Calculated properties

Calculations on two GaSe-type In<sub>2</sub>SeTe layers, Se-In-In-Te (from the bottom) on Te-In-In-Se (from the bottom), AbbA BaaB stacked (stacking sequence read from the bottom up, capital letters denote anions) with optB86b-vdW (remark: not checked against measurements) yield an ω<sub>shear</sub> (rigid layers) of 12.1 1/cm and an interlayer breathing mode of rigid layers of 22.9 1/cm. With optB86b-vdW, we obtain for an antiparallel-oriented InTe bilayer (GaSe-type), AbbA-BaaB (stacking sequence read from the bottom up, capital letters denote anions) (remark: not checked against measurements) an ω<sub>shear</sub> (rigid layers) of 11.3 1/cm and an interlayer breathing mode of rigid layers of 21.0 1/cm. With rev-vdW-DF2, we obtain for a bilayer of ZrSSe (Se-Zr-S from the bottom) on ZrSSe (S-Zr-Se from the bottom) in AbC BcA stacking (stacking sequence read from the bottom up, capital letters denote anions) (remark: not checked against measurements) an ω<sub>shear</sub> (rigid layers) of 11.1 1/cm and an interlayer breathing mode of rigid layers of 34.2 1/cm. With optB86b-vdW, we obtain for a bilayer of PtSSe (Se-Pt-S from the bottom) on PtSSe (S-Pt-Se from the bottom) in AbC BcA stacking (stacking sequence read from the bottom up, capital letters denote anions) (remark: not checked against measurements) an ω<sub>shear</sub> (rigid layers) of 13.2 1/cm and an interlayer breathing mode of rigid layers of 27.2 1/cm. With optB86b-vdW, we obtain for a parallel bilayer of Bi2Te3 in AbCaB AbCaB stacking (stacking sequence read from the bottom up, capital letters denote anions) (remark: not checked against measurements) an ω<sub>shear</sub> (rigid layers) of 8.7 1/cm and an interlayer breathing mode of rigid layers of 18.2 1/cm.